1. CaBi₂O₄ in R3̄m, No. 166, element: O, temperature: 1200, vacancies: 2: PET-MAD corrected by r²SCAN+U, by classical dynamics log10 of the O tracer diffusion coefficient (or its upper bound) at 1200 K with 2% O vacancies, from MD with a DFT-corrected potential -5.25 cm²/s, log O-ion conductivity (or upper bound) at 1200 K with 2% O vacancies 0.20 log₁₀ of S/cm, Arrhenius activation energy of oxygen diffusivity with 2% of oxygen sites unoccupied from MD simulations using a DFT-corrected machine-learning potential 0.44 eV
2. Tm3Bi13O24 in P1: PET-OMat corrected by r²SCAN, by classical dynamics log10 of the O tracer diffusion coefficient (or its upper bound) at 1200 K with 2% O vacancies, from MD with a DFT-corrected potential -6.89 cm²/s, log O-ion conductivity (or upper bound) at 1200 K with 2% O vacancies -1.26 log₁₀ of S/cm
3. La8Mg4Ga2Ge2O23 in P1, element: O, temperature: 1200, vacancies: 2: PET-MAD corrected by r²SCAN+U, by classical dynamics log10 of the O tracer diffusion coefficient (or its upper bound) at 1200 K with 2% O vacancies, from MD with a DFT-corrected potential -6.14 cm²/s, log O-ion conductivity (or upper bound) at 1200 K with 2% O vacancies -0.45 log₁₀ of S/cm, Arrhenius activation energy of oxygen diffusivity with 2% of oxygen sites unoccupied from MD simulations using a DFT-corrected machine-learning potential 0.63 eV
4. CaGeO₃ in R3̄c, No. 167, element: O, temperature: 1200, vacancies: 2: PET-MAD corrected by r²SCAN, by classical dynamics log10 of the O tracer diffusion coefficient (or its upper bound) at 1200 K with 2% O vacancies, from MD with a DFT-corrected potential -6.23 cm²/s, log₁₀ σ_O (ionic, 1200 K, 2% of O sites vacant, MD with DFT-corrected potential, value or upper limit) -0.47 S/cm, Arrhenius activation energy of oxygen diffusivity with 2% of oxygen sites unoccupied from MD simulations using a DFT-corrected machine-learning potential 0.53 eV
5. LaScO₃ in R3̄c, No. 167, element: O, temperature: 1200, vacancies: 2: PET-MAD corrected by r²SCAN+U, by classical dynamics log10 of the O tracer diffusion coefficient (or its upper bound) at 1200 K with 2% O vacancies, from MD with a DFT-corrected potential -6.59 cm²/s, log O-ion conductivity (or upper bound) at 1200 K with 2% O vacancies -0.74 log₁₀ of S/cm, Arrhenius activation energy of oxygen diffusivity with 2% of oxygen sites unoccupied from MD simulations using a DFT-corrected machine-learning potential 0.57 eV
6. aragonite-type LaBO₃, element: O, temperature: 1200, vacancies: 2: PET-MAD corrected by r²SCAN, by classical dynamics (remark: perhaps an upper limit) log10 of the O tracer diffusion coefficient (or its upper bound) at 1200 K with 2% O vacancies, from MD with a DFT-corrected potential -7.58 cm²/s
7. Zr₂GeO₆ in P2/c, No. 13, element: O, temperature: 1200, vacancies: 2: PET-MAD corrected by r²SCAN, by classical dynamics log10 of the O tracer diffusion coefficient (or its upper bound) at 1200 K with 2% O vacancies, from MD with a DFT-corrected potential -7.35 cm²/s, log O-ion conductivity (or upper bound) at 1200 K with 2% O vacancies -1.27 log₁₀ of S/cm, Arrhenius activation energy of oxygen diffusivity with 2% of oxygen sites unoccupied from MD simulations using a DFT-corrected machine-learning potential 0.73 eV